Calculated properties

crystal, symmetry, system, method, remark, workfunction [eV], measured
hcp Hf(10-10) surface, P63/mmc, slab thickness = 11.1 Å, PBE, -, 3.90, Hf (P63/mmc): work function 3.62 eV
MoGeSi, Cmmm, "(100) surface, 4.6 Å film", PBE, -, 4.41, -
L10 PdPt(110) surface, -, slab thickness = 13.6 Å, PBEsol, -, 5.54, -
FeSi-type BeAu(001) surface, -, slab thickness = 9.3 Å, PBE+SOC, -, 4.76, -
Al4Cu(010) surface, Immm, slab thickness = 7.7 Å, rSCAN, -, 4.58, -
InSc2, -, "thin film exposing the (10-10) face, roughly 9 angstroms thick", PBEsol, -, 3.77, -
YB2, -, "(11-20) film, about 12 Å thick", r2SCAN, -, 2.95, -
Ni2GeSi(010) surface, Pmc21, slab thickness = 11.2 Å, PBE, -, 4.10, -
Si3H, -, "Sb(Si) (site 2 of 3) in a sheet, 1 of 24 replaced", PBE, doubtful, 3.48, -
ZrHfC2(110) surface, P4/mmm, slab thickness = 7.0 Å, PBEsol, -, 3.89, -
WPt3, I4/mmm, "(100) surface, 7.8 Å film", PBE, -, 5.37, -
AgYCaGe(100) surface, C2/m, slab thickness = 16.6 Å, rev-vdW-DF2, -, 3.04, -
Al2Ti(010) surface, Cmmm, slab thickness = 12.2 Å, PBE, -, 4.24, -
Sb2Te3, Immm, "(100) surface, 6.5 Å film", r2SCAN, -, 4.77, Sb2Te3 (R-3m): work function 4.45 eV
Al2CoIr, -, "thin film exposing the (110) face, roughly 8 angstroms thick", r2SCAN, -, 5.02, -
Ti2CN(110) surface, P4/mmm, slab thickness = 4.2 Å, PBEsol, -, 3.19, -
PdFe(11-20) surface, R-3m, slab thickness = 6.8 Å, PBEsol, -, 4.20, -
GaFe(110) surface, Pm-3m, slab thickness = 10.2 Å, r2SCAN, -, 4.66, -
PdPtCo2(110) surface, Pmmm, slab thickness = 4.4 Å, PBE, -, 5.11, -
Pb2GaHg2Pt(11-20) surface, R-3m, slab thickness = 7.1 Å, PBEsol, -, 4.09, -
WVSi4(010) surface, Cmmm, slab thickness = 11.7 Å, optB88-vdW, -, 4.47, -
WSi2, -, "thin film exposing the (0001) face, ≈9 Å thick, Si → Sn substitution at the outermost Si sites", PBEsol, -, 3.82, -
VSe(11-20) surface, P63/mmc, slab thickness = 7.3 Å, PBEsol, not the ground state, 4.38, -
HfZrTaSe6, P312, "sheet, 2 layers", rev-vdW-DF2, -, 5.12, -
W2VTiN2(100) surface, Imm2, slab thickness = 6.3 Å, PBE, -, 3.95, -
NbCoTe2, -, sheet, PBEsol, -, 4.44, -
anti-CdI2-type Ta2C(10-10) surface, -, slab thickness = 13.4 Å, rev-vdW-DF2, -, 3.92, -
ZnAl2, P-3m1, "(10-10) surface, 9.7 Å film", PBE, -, 3.92, -
NiFeAs4(11-20) surface, R-3m, slab thickness = 6.1 Å, LDA, doubtful, 4.95, -
ZrN(10-10) surface, P63/mmc, slab thickness = 8.2 Å, LDA, -, 3.61, ZrN (Fm-3m): work function 3.9 eV
Mn2SbBi(11-20) surface, P-6m2, slab thickness = 8.4 Å, WC, -, 4.20, -
HfPtSi, Pnma, "(001) surface, 11.3 Å film", PBE, -, 4.11, -